| Crystal | Symmetry | Case | Method | Remark | Result | expt. |
|---|---|---|---|---|---|---|
| Hf4N3 | C2/m | - | DFT (PBEsol) | - | V/N 13 Å³ per atom | - |
| CuAlTe$_{2}$ (copper aluminum ditelluride) | No. 40 | - | MACE-MPA-0 (machine-learned potential) | - | V/N 28 Å³ per atom | - |
| SnCdPb$_{6}$Te$_{8}$ | No. 10 | - | hybrid DFT (HSE06) | - | calculated lowest direct bandgap 0.940 eV | - |
| PdPt$_{4}$MgSb | No. 123 | - | MACE-MPA-0 (machine-learned potential) | without LO-TO splitting | top zone-centre optical mode 252 cm^-1 | - |
| K$_{2}$TeCl$_{4}$Br$_{2}$ | No. 139 | - | DFT (PBEsol) | - | V/N 30 Å³ per atom | - |
| Ne (neon) | No. 229 | at 2 GPa | optB86b-vdW | - | effective mass of electrons 0.74 m_e | Ne (solid, Fm-3m) at ambient pressure: electron mass = 0.5 m_e (from Wannier series of CH3I impurity, impurity exciton spectra) |
| PtSn$_{2}$Se$_{6}$ | No. 164 | - | r²SCAN+rVV10 | - | isotropic shear modulus μ (Hill approximation) 21.63 GPa; Young's modulus (Voigt–Reuss–Hill average) 54.23 GPa; second-order elastic constant C$_{11}$ 129.6 GPa; second-order elastic constant C$_{12}$ 37.56 GPa; second-order elastic constant C$_{13}$ 17.98 GPa | - |
| La2FeScSe6 | Fm-3m | at 1 GPa | DFT (PBEsol) | - | a-axis length 9.658 Å; mass per unit volume 6.286 g/cm3; average distance from each atom to its closest neighbor 2.550 Å | - |
| Cs5AuO2Se | P4/mmm | - | MVS | - | reflectivity R(λ = 589 nm) 11.04 %; optical constant n at 589 nm 1.994; absorption index k at 589 nm 0.036; optical constant n at 193 nm 1.554; absorption index k at 193 nm 0.780 | - |
| Li2Ni3As | R-3m | - | AM05 | doubtful: it includes the strain energy of another functional's geometry | E$_{f}$ -0.2 eV atom⁻¹ | - |
| Mn2CoS2O4 | Cm | +1.6% uniaxial strain along [010] | rVV10 | - | V/N 13 Å³ per atom | - |
| HfZr$_{2}$S$_{4}$Se$_{2}$ | No. 8 | - | rev-vdW-DF2 | - | calculated lowest direct bandgap 0.847 eV | - |